Computed values

A germanium dopant on a nitrogen site (GeN) in Ta4N3 (space group I4/mmm, No. 139) (defect rock-salt structure with ordered vacancies, lowest of the crystallographically distinct sites) was studied in RPBE on r²SCAN geometries (remark: not checked against measurements), where its E_sol(Ge) vs. bulk Ge and N2 equals 5.47 eV.